[transition-state theory on rev-vdW-DF2//r2SCAN+rVV10 (no better than guessing on published processes)] amorphous Si3N4 with 4.3 NH2 and 4.3 NH per nm² versus amorphous SiO2 with 4.1 OH per nm², initial uptake of tricarbonyl(trimethylenemethane)ruthenium after the inhibitor acetic acid (100 Pa; a layer with a one-molecule gap in each cell wherever it stays), precursor at 10 Pa (remark: this method missed its lab check on sticking probabilities; first steps on ideal surfaces, not a film's selectivity; one patch of a glass that a learned potential made; the limits are for a further step that takes 1 s or no time; the reference surface relaxed to a lower form; the slab has a lower form; this approach missed its lab check on selectivity; uptake on Si3N4 may be too low): log₁₀ of uptake rate on Si3N4 over SiO2 (lower limit, 150 °C) = -4.0, upper end of the estimated range of log10 of the Si3N4-to-SiO2 uptake rate ratio at 150 °C = -0.4